bilayer of α-In2Se3-type Ga2Se3 (fourfold side down) midway between AbBcA BaAcB and AbBcA CbBaC stacking, sites lettered from the bottom, anions in capitals
functional: optB86b-vdW
remark: not checked against measurements; rough, as the gap is nearly or fully closed; sensitive to the choice of valence shells
energy relative to AbBcA BaAcB stacking: 17.03 meV per unit cell
distance from the top atomic plane of the lower layer to the bottom atomic plane of the upper layer: 3.284 angstrom

bilayer of α-In2Se3-type In2S3 (fourfold side down) in AbBcA AcCbA stacking, sites lettered from the bottom, anions in capitals
functional: r2SCAN+rVV10
remark: not checked against measurements; rough, as the gap is nearly or fully closed; a layer's own planes slip at some shifts, so it may keep its form only by symmetry
energy relative to AbBcA BaAcB stacking: 91.65 meV per unit cell
distance from the top atomic plane of the lower layer to the bottom atomic plane of the upper layer: 3.787 angstrom
change in electrostatic potential from the bottom vacuum to the top vacuum: -3160.7 mV